DFT results

HSE06 hybrid DFT predicts that P$_\text{N}$ in β-Si$_{3}$N$_{4}$ (site N 6h, charge 0, relaxed off-site P) (remark: its small supercell probably lowers the symmetry) has a closest P···Si contact distance among Si atoms adjacent to P or to its site before relaxation of 2.09 Å, a P–Si stretching force constant for the nearest Si among the neighbors of P and of its initial site of 17.9 eV/Å², a d(P–Si) for the 2nd–3rd closest Si neighboring P or its starting site of 2.10 Å and a P–Si stretching force constant for the 2nd to 3rd nearest Si atoms among the neighbors of P and of its initial site of 16.9 eV/Å².